| Crystal | Space group | System | Functional | Remark | Result |
|---|---|---|---|---|---|
| Mo(110)/m-HfO2(010)/Mo(110) stack with an interstitial H | - | in HfO2 (monoclinic), d = 7.6 Å from the outer electrode plane at interface 1, 9.4x10^13 cm^-2 | HSE06 | one site in one model; only one void was searched; not checked against measurements | formation energy with the electron reservoir at the electrode Fermi level and H2 molecules as the atomic reservoir 1.25 eV |
| amorphous oxide with a metal composition of In:Ga:Zn = 2:1:1 | - | O atom (neighbours Ga at 1.81 Å (which has 4 O), Zn at 1.95 Å (4 O), In at 2.04 Å (5 O)), sample 5, generated by quenching, no defect introduced, smeared by 1 eV, energy axis anchored to the peak position measured for ZnO | r2SCAN with half a core hole | such values missed their lab check; a learned potential made the glass | oxygen K-edge XAS onset (0.25 Mb cross-section threshold) 531.64 eV; normalized first moment of the O K-edge XAS spectrum over 528–548 eV 539.16 eV; position of the 1st of 4 absorption peaks at the O K edge 534.0 eV; O K-edge XAS peak position (peak 2 of 4) 536.5 eV; photon energy at the 3rd of 4 O K-edge absorption maxima 539.1 eV; O K-edge XAS peak position (4th of 4 peaks) 542.3 eV |
| amorphous In-Ga-O with In:Ga = 2:1 | - | O atom (bonded to 2 In and 2 Ga; 3.91 Å from the defect) at an O vacancy (charge +2; the missing O was bonded to 3 In; nearest metals In at 2.2 Å, In at 2.3 Å, In at 2.5 Å, In at 3.4 Å and In at 3.4 Å) | LAK on r2SCAN geometries | such values missed their lab check; a learned potential made the glass | ¹⁷O NMR quadrupolar coupling parameter C_Q -1.39 MHz |
| the reaction CHCCCHCHC* → CCHCHC* + CHC* on Rh(211) precovered with 5.6 O per nm² | - | 1.07 nm² cell | optB88-vdW//rev-vdW-DF2 | the same calculation in rev-vdW-DF2 missed its lab check on clean surfaces' barriers; the layer rearranges into a higher form than its reference, and a lower one may exist; the search may have missed a lower arrangement of the layer | Ea from the adsorbed reactant 1.10 eV; reverse activation barrier from the separately adsorbed products 1.53 eV; ETS(covered) − ETS(clean), both relative to the gas phase 1.13 eV |
| Hf(NH2)Br4 adsorbed on Hf/N-terminated HfN(100) | - | - | optB88-vdW//rev-vdW-DF2 | the same calculation in rev-vdW-DF2 missed its lab check | reaction energy to form it from solid hafnium and gaseous HBr, NH3 and H2 -11.79 eV |
| unfunctionalized MgO(100) | - | ordered monolayer of the phosphonic acid C8H19O3P (R-PO(OH)2 → RPO3H* + H*, R = octyl, H* on a surface anion), coverage 3.25 molecules nm⁻², 2 per surface cell | BEEF-vdW on rev-vdW-DF2 geometries | this kind of calculation missed its lab check; such changes were mostly too negative | work function shift ΔΦ on coating (vacuum-level step, excluding band bending) 1.07 eV |
| TiC (titanium carbide) | #225 | migration of the Na interstitial | PBEsol on r2SCAN geometries | not checked against measurements | activation energy for migration in three dimensions 3.50 eV; solution energy at the highest saddle point, relative to bulk Na 10.65 eV; relative energy of the true interstitial configuration, referenced to the most stable configuration with the atom on a host site 2.85 eV; direct interstitial hopping barrier (no intermediate substitutional configuration) 0.78 eV |
| (101) surface of α-cristobalite SiO2 with 4.9 Q³ silanols/nm² | - | band of the bend of OH bonded to Si (mixed with the Si-O stretch of OH bonded to Si; 2 modes per cell) at the reacting site before the step O-SiMe3* + InMe3 → O-InMe2* + SiMe4 (earlier: SiMe3(NMe2) binds at O-H and loses NMe2 as HNMe2), A_cell = 1.6 nm² | PBEsol | not checked against measurements; rough, from few k-points | infrared band strength per cell, summed over the two in-plane axes 160 km/mol |